Crystal & Symmetry & Theory & Calculated band gap [eV] \\
\hline
CaZnO$_2$ & No. 187 & HSE03 & 1.96 \\
SrMg$_2$Bi$_2$ & No. 164 & LDA & 0.64 \\